{"compound": "MgCdSeTe", "space_group": "R3m", "system": "at 4 GPa", "method": "r2SCAN meta-GGA", "length of lattice vector a [Å]": 4.316, "unit-cell parameter c [Å]": 21.15, "crystallographic density D_x [g/cm³]": 5.012, "avg. NN distance r_NN [Å]": 2.615, "smallest first-neighbour distance of magnesium [Å]": 2.564, "maximum first-shell bond length around magnesium [Å]": 2.726}
{"compound": "Hf2Sn3S10", "space_group": "P-3m1", "method": "r2SCAN+D3(BJ)", "length of lattice vector a [Å]": 3.647, "unit-cell parameter c [Å]": 29.62, "crystallographic density D_x [g/cm³]": 5.031, "avg. NN distance r_NN [Å]": 2.557}
{"compound": "W4SeTe7", "space_group": "Cm", "method": "r2SCAN+rVV10", "length of lattice vector a [Å]": 28.91, "length of lattice vector b [Å]": 3.507, "unit-cell parameter c [Å]": 6.074, "crystallographic density D_x [g/cm³]": 9.417, "avg. NN distance r_NN [Å]": 2.675, "lattice angle β of the conventional cell [deg]": 102.1}
{"compound": "HfZrS4", "space_group": "C2/m", "system": "-1.5% uniaxial strain along [010]", "method": "r2SCAN+D3(BJ)", "length of lattice vector a [Å]": 12.16, "length of lattice vector b [Å]": 3.594, "unit-cell parameter c [Å]": 6.337, "crystallographic density D_x [g/cm³]": 4.843, "avg. NN distance r_NN [Å]": 2.535, "smallest first-neighbour distance of sulfur [Å]": 2.529}
{"compound": "KZrF5", "space_group": "Immm", "system": "-1% biaxial strain in the (001) plane", "method": "r2SCAN meta-GGA", "length of lattice vector a [Å]": 4.146, "length of lattice vector b [Å]": 7.343, "unit-cell parameter c [Å]": 9.124, "crystallographic density D_x [g/cm³]": 2.694, "avg. NN distance r_NN [Å]": 2.081, "smallest first-neighbour distance of zirconium [Å]": 1.973}
{"compound": "Sc2AlGaN4", "space_group": "C2/m", "system": "+2.4% biaxial strain in the (001) plane", "method": "r2SCAN meta-GGA", "length of lattice vector a [Å]": 10.26, "length of lattice vector b [Å]": 3.149, "unit-cell parameter c [Å]": 5.258, "crystallographic density D_x [g/cm³]": 4.851, "avg. NN distance r_NN [Å]": 2.080, "smallest first-neighbour distance of nitrogen [Å]": 2.030}
{"compound": "Zn4SSe3", "space_group": "Cm", "system": "-1.5% biaxial strain in the (001) plane", "method": "r2SCAN meta-GGA", "length of lattice vector a [Å]": 12.93, "length of lattice vector b [Å]": 3.898, "unit-cell parameter c [Å]": 6.935, "crystallographic density D_x [g/cm³]": 5.106, "avg. NN distance r_NN [Å]": 2.381, "smallest first-neighbour distance of sulfur [Å]": 2.323}
{"compound": "Ga2Sb", "space_group": "P63/mmc", "system": "+2.4% uniaxial strain along [0001]", "method": "r2SCAN meta-GGA", "length of lattice vector a [Å]": 5.004, "unit-cell parameter c [Å]": 6.157, "crystallographic density D_x [g/cm³]": 6.496, "avg. NN distance r_NN [Å]": 2.952, "smallest first-neighbour distance of gallium [Å]": 2.889, "maximum first-shell bond length around gallium [Å]": 3.274}
{"compound": "scandium monogermanide", "space_group": "P21/m", "method": "r2SCAN meta-GGA", "length of lattice vector a [Å]": 4.016, "length of lattice vector b [Å]": 3.765, "unit-cell parameter c [Å]": 5.426, "crystallographic density D_x [g/cm³]": 5.123, "avg. NN distance r_NN [Å]": 2.686, "average nearest-neighbor distance around Sc (CN = 7) [Å]": 2.858}
{"compound": "Al4Te4BrClI2", "space_group": "P1", "method": "r2SCAN+D3(BJ)", "length of lattice vector a [Å]": 7.754, "length of lattice vector b [Å]": 7.755, "unit-cell parameter c [Å]": 8.154, "crystallographic density D_x [g/cm³]": 3.863, "avg. NN distance r_NN [Å]": 2.443}
{"compound": "Ta4Mo", "space_group": "C2/m", "method": "r2SCAN meta-GGA", "length of lattice vector a [Å]": 13.42, "length of lattice vector b [Å]": 4.597, "unit-cell parameter c [Å]": 2.865, "crystallographic density D_x [g/cm³]": 15.56, "avg. NN distance r_NN [Å]": 2.789, "lattice angle β of the conventional cell [deg]": 98.09}
{"compound": "palladium diphosphide", "space_group": "C2/c", "system": "-0.8% uniaxial strain along [001]", "method": "HSE06 hybrid DFT", "length of lattice vector a [Å]": 6.890, "length of lattice vector b [Å]": 5.842, "unit-cell parameter c [Å]": 5.812, "crystallographic density D_x [g/cm³]": 5.605, "avg. NN distance r_NN [Å]": 2.243, "smallest first-neighbour distance of phosphorus [Å]": 2.201, "lab value": "unstrained PdP2 (C2/c): density = 5.638 g/cm³ (x-ray)"}
{"compound": "manganese(II) oxide", "space_group": "Cmc21", "system": "-3% biaxial strain in the (001) plane", "method": "HSE06 hybrid DFT", "length of lattice vector a [Å]": 3.305, "length of lattice vector b [Å]": 5.554, "unit-cell parameter c [Å]": 5.581, "crystallographic density D_x [g/cm³]": 4.599, "avg. NN distance r_NN [Å]": 2.027, "smallest first-neighbour distance of manganese [Å]": 2.027, "lab value": "unstrained MnO (Fm-3m): density = 5.4 g/cm³ (given as specific gravity)"}
{"compound": "RbLi2ScSb2", "space_group": "P-3m1", "method": "HSE06 hybrid DFT", "length of lattice vector a [Å]": 4.617, "unit-cell parameter c [Å]": 8.785, "crystallographic density D_x [g/cm³]": 3.971, "avg. NN distance r_NN [Å]": 2.929}
{"compound": "Si3C", "space_group": "R-3m", "method": "GGA-PBEsol", "length of lattice vector a [Å]": 3.360, "unit-cell parameter c [Å]": 35.46, "crystallographic density D_x [g/cm³]": 2.767, "avg. NN distance r_NN [Å]": 2.018}
{"compound": "tin disulfide", "space_group": "R-3m", "system": "+1.5% uniaxial strain along [1-100]", "method": "r2SCAN+D3(BJ)", "length of lattice vector a [Å]": 3.697, "unit-cell parameter c [Å]": 53.36, "crystallographic density D_x [g/cm³]": 4.365, "avg. NN distance r_NN [Å]": 2.567, "smallest first-neighbour distance of sulfur [Å]": 2.567, "maximum first-shell bond length around sulfur [Å]": 2.591, "lab value": "unstrained SnS2 (berndtite, P-3m1): density = 4.5 g/cm³ (synthetic); unstrained SnS2 (rhombohedral R-3m): a = 3.64, c = 53 Å"}